DFT results

cubic elemental silicon (space group Fd-3m, cubic), silicon recoil atom, bonded to 4 Si, 144-atom cell at 0 K, kicked along [0.77 -1 0.16], 43° from pointing at a bonded neighbour, on a line that passes 0.7 Å from the Si atom 3.8 Å ahead, one trajectory after a recoil of 14.3 eV | HSE06 on r2SCAN geometries (remark: not checked against measurements) | potential energy over the perfect crystal's (at the trajectory's highest frame): 12.57 eV
Si3N4, recoiling N atom, β-Si3N4 structure, on a threefold axis, bonded to 3 Si, 182-atom cell at 0 K, kicked along [-0.01 0.26 -0.26 -1], 64° from pointing at a bonded neighbour, on a line that passes 1.5 Å from the N atom 2.4 Å ahead, one trajectory after a recoil of 17.2 eV | HSE06 on r2SCAN geometries (remark: not checked against measurements) | potential energy over the perfect crystal's (at the trajectory's highest frame): 14.22 eV
hexagonal aluminium nitride (space group P63mc, hexagonal), nitrogen recoil atom, wurtzite structure, bonded to 4 Al, 192-atom cell at 0 K, kicked along [-0.37 1 -0.63 0.32], 20° from pointing at a bonded neighbour, on a line that passes 0.7 Å from the Al atom 1.8 Å ahead, one trajectory after a recoil of 39.1 eV | HSE06 on r2SCAN geometries (remark: not checked against measurements) | potential energy over the perfect crystal's (at the trajectory's highest frame): 30.42 eV
cubic ordered Si0.5Ge0.5 (space group F-43m, cubic), silicon recoil atom, bonded to 4 Ge, 144-atom cell at 0 K, kicked along [0.34 0.92 -1], 49° from pointing at a bonded neighbour, on a line that passes 1.0 Å from the Si atom 3.8 Å ahead, one trajectory after a recoil of 10.9 eV | RPBE on r2SCAN geometries (remark: not checked against measurements) | potential energy over the perfect crystal's (at the trajectory's highest frame): 7.98 eV